Computed values

Formula, Symmetry, System, Method, Result
NbVS5, P21/m, -, r2SCAN+rVV10, elastic modulus c11 58.2 GPa; elastic modulus c12 22.3 GPa; elastic modulus c13 15.0 GPa; elastic modulus c22 161 GPa; elastic modulus c23 13.5 GPa; elastic modulus c33 90.7 GPa
LaFeSi2, P-1, -, r2SCAN, La 5d contribution to N(EF) in states per eV per La atom 0.37; La 4f contribution to N(EF) in states per eV per La atom 0.073; Fe 3d contribution to N(EF) in states per eV per Fe atom 0.74; Si 3p contribution to N(EF) in states per eV per Si atom 0.16
SrAg3Ga3, R-3m, -, r2SCAN, "CIELAB lightness 87; redness (a*) -1; CIELAB b* (+ yellow, − blue) 2; CIE 1976 a,b chroma 2"
Sr2Co2P2N, C2/m, -, r2SCAN, average Bader charge of Sr 1.41 e; average Bader charge of Co 0.39 e; average Bader charge of P -1.10 e; average Bader charge of N -1.39 e
CaPd3Sn2, C2/m, -, r2SCAN, (ρλ)_max (worst transport axis) 32.9 ×10⁻¹⁶ Ω m²
Hf3Mn2Rh, P4/mmm, -, r2SCAN, principal component of the electric field gradient at the manganese site 2.07 ×10²¹ V/m²; electric field gradient asymmetry η at the manganese nucleus 0.00; magnitude of CQ(Mn) 16.5 MHz; highest nuclear quadrupole resonance frequency of manganese 4.96 MHz; principal component of the electric field gradient at the rhodium site -5.38 ×10²¹ V/m²; electric field gradient asymmetry η at the rhodium nucleus 0.00
BiCu3Ni4O12, Im-3, -, HSE06, theoretical energy band gap 0.00 eV
NiGa2TeO6, C2/c, -, r2SCAN+U, magnitude of CQ(Ga) 18.5 MHz; highest nuclear quadrupole resonance frequency of gallium 10.0 MHz; principal component of the electric field gradient at the tellurium site -32.7 ×10²¹ V/m²; electric field gradient asymmetry η at the tellurium nucleus 0.60
CmIO5, C2/c, -, r2SCAN, theoretical smallest valence-to-conduction band separation at the same k-point 1.65 eV
CsU(AsO4)2, P-3m1, -, r2SCAN+U, largest magnetic moment from the spin density integrated over an atomic sphere 0.89 μ_B
Zr5RuRh4, P4/mmm, 99Ru Mössbauer spectrum, r2SCAN, Ru Mössbauer shift δ (w.r.t. Ru metal) -0.02 mm/s; Ru Mössbauer quadrupole coupling constant e²qQ 0.13 mm/s; principal component of the electric field gradient at the ruthenium site 1.72 ×10²¹ V/m²; electric field gradient asymmetry η at the ruthenium nucleus 0.00
Y2CoNiSn4, Pm, -, r2SCAN, ΔEf -0.47 eV per atom
Cs3ScSe3, C2/m, -, r2SCAN+rVV10, ΔEf -1.66 eV per atom
Ba2ScCmO6, Fm-3m, -, r2SCAN, μCm 4.99 μ_B
CoFeP2O7, P1, -, r2SCAN+U, shear modulus 53.8 GPa; Young's modulus (Y) 141 GPa; Poisson's coefficient ν 0.31; crystallographic density Dx 3.96 g/cm³; modulus of hydrostatic compression 113 GPa; universal anisotropic index 1.4
Y2FeIr3P4, P-4m2, 193Ir Mössbauer spectroscopy, r2SCAN, mean IS (vs. metallic Ir) 0.41 mm/s
YMnSi, Pnma, -, r2SCAN, largest magnetic moment from the spin density integrated over an atomic sphere 3.65 μ_B; total energy of the lowest non-AM ordering minus that of the lowest AM ordering -27 meV per magnetic atom
FeCo8Ir2, C2/m, 193Ir Mössbauer spectrum, r2SCAN, Ir Mössbauer shift δ (w.r.t. Ir metal) 0.74 mm/s
CuCoF6, P-1, -, r2SCAN+U, compression modulus 41 GPa
BiAl2SbO8, Cmmm, -, r2SCAN shifted to the HSE06 gap, "theoretical absorption onset relative to the band gap 0.69 eV; E_onset (direct absorption, α = 10/μm) 3.74 eV; α_direct at λ = 589 nm 0.00 per μm; theoretical maximum power conversion efficiency of a 0.5 μm thick solar cell from direct absorption 5.1 %"
C12H16N2NiO8, P-1, -, r2SCAN+rVV10, nearest-neighbour bond length d(H–O) 0.98 angstrom; nearest-neighbour bond length d(H–C) 1.08 angstrom; nearest-neighbour bond length d(C–O) 1.26 angstrom; nearest-neighbour bond length d(N–C) 1.34 angstrom; distance between nearest carbon atoms 1.38 angstrom; nearest-neighbour bond length d(N–Ni) 2.06 angstrom
Sc5Ag, P4/mmm, -, r2SCAN, Sc 3d electron count per atom (filled states) 1.9; centroid of the occupied Sc 3d PDOS (EF = 0) -0.94 eV; Ag 4d electron count per atom (filled states) 9.7; centroid of the occupied Ag 4d PDOS (EF = 0) -5.24 eV
ordered Mn3Ge0.5Si0.5, P4/mmm, -, r2SCAN, average interband contribution to Im(ε) in the 800–2500 nm range 24
Cs2PaUO6, Fm-3m, -, r2SCAN, effective mass of electrons 2.30 m0
HfIr7, Fm-3m, -, r2SCAN, Hf 5d electron count per atom (filled states) 3.1; centroid of the occupied Hf 5d PDOS (EF = 0) -4.01 eV; Ir 5d electron count per atom (filled states) 7.9; centroid of the occupied Ir 5d PDOS (EF = 0) -3.67 eV
Hf3Zr3FeSn2, P-62m, -, r2SCAN, ΔEf -0.32 eV per atom
V4CrGa4, I4/mmm, -, r2SCAN, average Bader volume of V 12.3 Å³; average Bader volume of Cr 12.9 Å³; average Bader volume of Ga 15.9 Å³
CsBaMnS4, P21/m, -, r2SCAN+rVV10 shifted to the HSE06 gap, "principal refractive index at 589 nm (35° from a) 2.29; n (E ∥ b, λ = 589 nm) 2.39; principal index of refraction at λ = 589 nm with vibration direction 55° from c 2.41"
KMnCl3·2H2O, P-1, -, r2SCAN+U, elastic modulus c45 2.0 GPa; elastic modulus c46 1.0 GPa; elastic modulus c56 0.6 GPa
MgZrBi, P4/nmm, -, r2SCAN, ωp 2.89 eV; root-mean-square Fermi velocity 5.75 ×10⁵ m/s; ρλ 34.5 ×10⁻¹⁶ Ω m²; lowest plasma frequency ωp 0.66 eV; maximum Drude plasma frequency 3.50 eV; ρλ product along the best axis 23.5 ×10⁻¹⁶ Ω m²
La2Pd2SiP, P-6m2, -, r2SCAN, mean atomic volume 21.9 Å³/atom
SnWF5, C2/c, -, r2SCAN+U shifted to the HSE06 gap, "n (E ∥ b, λ = 589 nm) 1.79; n (λ = 589 nm, E nearly ⊥ bc) 1.85; principal index of refraction at λ = 589 nm with vibration direction 3° from c 1.87"